Compound; Symmetry; System; Method; Remark; Result
TiFeTe4; #10; biaxially strained by -3% in the (100) plane, cell otherwise fixed; rVV10; doubtful; E_strain 15.62 meV per atom
MgLa2O4; #139; [110]–[001] shear strain: +1.5%; GGA-PBEsol; -; "E_strain 0.757 meV per atom; τ_shear 1.211 GPa"
Ga3Al2N5; #119; +2% strain along [100], no Poisson relaxation; PET-MAD-S 1.6 (machine-learned potential); -; "E_strain 5.061 meV per atom; σ (uniaxial, tension positive) 7.338 GPa"
hexagonal indium mononitride; -; +1.5% strain along [1-100], no Poisson relaxation; GFN1-xTB (tight binding); -; "E_strain 1.425 meV per atom; σ (uniaxial, tension positive) 1.724 GPa"
Nb3VCN3; #25; under uniaxial strain of +2% in the [010] direction; PET-OMAD-S (machine-learned potential); -; "E_strain 6.238 meV per atom; σ (uniaxial, tension positive) 9.435 GPa"
hexagonal close-packed elemental lithium; -; +3.6% equibiaxial strain in (11-20); MEAM (force field); -; "E_strain 3.964 meV per atom; average in-plane stress (tensile positive) 0.833 GPa"
KPtS6I; P312; +1.5% biaxial strain in the (10-10) plane, other dimensions held; MACE-MPA-0 (machine-learned potential); -; "E_strain 1.716 meV per atom; average in-plane stress (tensile positive) 0.591 GPa"
WGeSi; Cm; +2% uniaxial strain along [010]; LDA; -; "E_strain 7.038 meV per atom; σ (uniaxial, tension positive) 8.222 GPa"
cuprite (red copper oxide); -; biaxially strained by +2.4% in the (110) plane, cell otherwise fixed; GGA-PBEsol; doubtful; E_strain 10.72 meV per atom
carbon; -; sheet, in-plane uniaxial ε = +1%, ⊥ shortest lattice translation; GGA-PBEsol; -; "E_strain 2.222 meV per atom; uniaxial membrane stress (negative in compression) 3.406 N/m"
hexagonal gallium monophosphide; -; +3% equibiaxial strain in (0001); GFN1-xTB (tight binding); -; "E_strain 18.37 meV per atom; average in-plane stress (tensile positive) 4.123 GPa"
MgTaNbO6; #113; +3% equibiaxial strain in (100); SevenNet-l3i5+D3(BJ) (machine-learned potential); -; "E_strain 16.16 meV per atom; average in-plane stress (tensile positive) 7.473 GPa"
cubic BaTiO3; Pm-3m; +2% uniaxial strain along [111], other dimensions held; GGA-PBE; -; "E_strain 4.783 meV per atom; σ (uniaxial, tension positive) 6.076 GPa"
cupric selenate; #63; +1.5% strain along [100], no Poisson relaxation; SevenNet-0 (machine-learned potential); -; "E_strain 1.028 meV per atom; σ (uniaxial, tension positive) 1.682 GPa"
lanthanum lutetium oxide; #156; under uniaxial strain of +0.8% in the [0001] direction; SevenNet-l3i5+D3(BJ) (machine-learned potential); -; "E_strain 0.314 meV per atom; σ (uniaxial, tension positive) 0.877 GPa"
ScGe2SbTe5; #156; -3% equibiaxial strain in (0001); rev-vdW-DF2; -; "E_strain 14.40 meV per atom; average in-plane stress (tensile positive) -2.715 GPa"